DFT results

We ran HSE06-D3(BJ)//r²SCAN+rVV10 on the reaction N-H* + N-SiH(NMe2)2* → (N)2SiH(NMe2)* + HNMe2 (later ligand exchange; following N-H* + SiH(NMe2)3 → N-SiH(NMe2)2* + HNMe2; the grafted Si is bonded to one NH of the surface) on beta-Si3N4 (0001) surface, 6.0 NH2/nm² + 6.0 NH/nm² (lateral cell area of 1.50 nm²) (remark: r2SCAN+rVV10 missed its lab check on barriers; a lower path may exist; may be largely strain) and found that its activation energy Ea is 2.41 eV, its reverse barrier height with respect to an intermediate is 1.38 eV and its ΔE‡_overall, largest rise from any state to a subsequent one, desorption step included is 2.41 eV.

When the reaction Ru(chd)(CO)3 → Ru(chd)(CO)2* + CO (Ru(chd)(CO)3 = tricarbonyl(1,3-cyclohexadiene)ruthenium) on non-crystalline Ta2O5 with 4.7 surface OH groups per square nanometer (slab cell with a surface area of 1.27 nm²) is calculated with HSE06-D3(BJ)//r²SCAN+rVV10 (remark: r2SCAN+rVV10 missed its lab check on barriers; a lower path may exist; one patch of a glass that a learned potential made; the slab has a lower form), the Ea from the adsorbed state is 1.66 eV and the ETS relative to the separated reactants is 0.37 eV.

We ran optB88-vdW//r²SCAN+rVV10 on the reaction O-H* + TiCl4 → O-TiCl3* + HCl on amorphous HfO2 with 6.7 OH per nm² (1.19 nm² cell) (remark: r2SCAN+rVV10 missed its lab check on barriers; includes a surface proton's move; one patch of a glass that a learned potential made; the adsorbed molecule has a nearly broken bond) and found that its Ea from the adsorbed state is 0.78 eV.

When the etch step *WOF2 + *F → WOF3(g) (the W is an adatom, and takes F from the terrace) on W(110) with 8.0 F per nm² on its terrace (1.13 nm² cell) is calculated with rev-vdW-DF2//r²SCAN+rVV10 (remark: not checked against measurements; a higher saddle may lie on the way; the saddle may be that of another motion), the energy barrier is 0.58 eV and the reverse activation barrier relative to the adsorbed products is 0.69 eV.